Simulation summary

(1 1 -1) Co19Si8B4 surface in C2, no. 5 by DFT (r2SCAN) → specific surface energy 2.42 J/m^2
(2 1 1) Ta2WB2 surface in P4/mbm, no. 127 by DFT (r2SCAN) → specific surface energy 3.59 J/m^2
(0001) CaCdHf2O6 surface in R-3, no. 148 by DFT (r2SCAN) → specific surface energy 0.78 J/m^2
(1 1 2) LuCu2O4 surface in I4_1/a, no. 88 by r2SCAN+U+rVV10 (remark: may be polar) → specific surface energy 1.97 J/m^2
(2 1 0) RbInO2 surface in Pna2_1, no. 33 by DFT (r2SCAN) (remark: perhaps lowered by a distortion) → specific surface energy 0.79 J/m^2
La2Ir5Ga2 in R-3m, (11-26) surface by DFT (r2SCAN) → specific surface energy 1.70 J/m^2
(10-17) ScTiN surface in R-3m, no. 166 by DFT (r2SCAN) → specific surface energy 1.49 J/m^2
Al13AsP10Se3 in P3, (41-50) surface by r2SCAN+rVV10 (remark: may be polar) → specific surface energy 1.04 J/m^2
(0 0 1) Hg2CdZnTe4 surface in I-42m, no. 121 by r2SCAN+rVV10 → specific surface energy 0.26 J/m^2
(1 0 0) Mg3CdV4F16 surface in Imm2, no. 44 by r2SCAN+U → specific surface energy 0.69 J/m^2
(10-14) Cu6Ge surface in R-3m, no. 166 by DFT (r2SCAN) → specific surface energy 1.42 J/m^2
(0 2 1) Ba3SnS5 surface in Pnma, no. 62 by DFT (r2SCAN) → specific surface energy 0.40 J/m^2
Cd15Zn16GaPTe31 in Cm, (11-1) surface by DFT (r2SCAN) → specific surface energy 0.28 J/m^2
(3-2-12) Ti6TaRu7 surface in R-3, no. 148 by DFT (r2SCAN) → specific surface energy 2.73 J/m^2
(11-21) PrPtSn surface in P-62m, no. 189 by DFT (r2SCAN) → specific surface energy 1.03 J/m^2
(0 1 2) K3BiO surface in P1, no. 1 by DFT (r2SCAN) (remark: may be polar) → specific surface energy 0.21 J/m^2